First-principles data

zinc-blende GaAs (F-43m), N on As's site next to interstitial H, charge 0, spin 1/2, about C3v symmetry, nucleus: As with 4 Ga at 2.43 to 2.45 Å, 2.43 Å from the atom with the most spin, mean of 3 alike / HSE06 (remark: the isotropic part lacks core polarization; in a test radical the isotropic part was over 25% off the all-electron value) / ⁷⁵As principal hyperfine coupling constant of smallest magnitude 52.1 MHz / principal HFCC A(⁷⁵As), intermediate in magnitude 56.4 MHz / ⁷⁵As hyperfine principal component A_zz (largest in magnitude) 97.1 MHz
cubic diamond (C), Mg–As defect pair (Mg_C–As_C), charge 0, spin 1/2, about C3v symmetry, nucleus: As with 3 C at 1.83 to 1.84 Å and 1 Mg at 2.19 Å, part of the defect and with the most spin / HSE06 (remark: the isotropic part lacks core polarization; in a test radical the isotropic part was over 25% off the all-electron value) / ⁷⁵As principal hyperfine coupling constant of smallest magnitude 2399 MHz / principal HFCC A(⁷⁵As), intermediate in magnitude 2399 MHz / ⁷⁵As hyperfine principal component A_zz (largest in magnitude) 2720 MHz
4H-SiC (P63mc), Sc–As defect pair (Sc_Si–As_Si), 4H polytype, charge +1, spin 1/2, on the hexagonal site of Si and the quasi-cubic site of Si, about Cs symmetry, nucleus: As with 4 C at 1.88 to 1.94 Å, part of the defect, 5.11 Å from the atom with the most spin / HSE06 (remark: the isotropic part lacks core polarization; in a test radical the isotropic part was over 25% off the all-electron value) / ⁷⁵As principal hyperfine coupling constant of smallest magnitude 0.43 MHz / principal HFCC A(⁷⁵As), intermediate in magnitude 0.43 MHz / ⁷⁵As hyperfine principal component A_zz (largest in magnitude) 0.97 MHz